Calculated properties

With MACE-MPA-0 (machine-learned potential), we obtain for TeSe3O (space group P1) (+2% biaxial strain in the (010) plane) a mean atomic volume of 29.2 Å³ per atom.